Calculated properties

bare, unpassivated (-111) surface of the monoclinic polymorph of HfO2, Cl atom (bonded to 2 Hf of the surface) of reacted Cl2 (split into Cl (on O) and Cl (on Hf)), surface coverage 0.76 nm⁻² by r2SCAN+rVV10 (remark: other products may be lower) => minimum Cl–Hf bond distance to the substrate 2.55 Å, largest Cl(adsorbate)–Hf(surface) bond distance 2.98 Å, height h above the top non-H atom of the adsorbate-free slab 0.9 Å
alpha-quartz SiO2 (P3221), interstitial Au by DD-RSH-CAM => d_NN(Au–O) at q = +3 1.91 Å, d_NN(Au–O) at q = +2 2.03 Å, d_NN(Au–O) at q = +1 2.12 Å, d_NN(Au–Si) at q = -1 2.31 Å